Computed values

| Compound | Symmetry | experimental value | Method | Bulk modulus [GPa] |
|---|---|---|---|---|
| Mg<sub>3</sub>HgS<sub>4</sub> | P3m1, No. 156 | - | PET-OMat-S (machine-learned potential) | 54 |
| cubic perovskite lead titanate | - | PbTiO3 (tetragonal perovskite, P4mm): bulk modulus = 82.4 GPa (Birch-Murnaghan fit, K0' assumed 4.0, X-ray diffraction compression) | vdW-DF2 | 157 |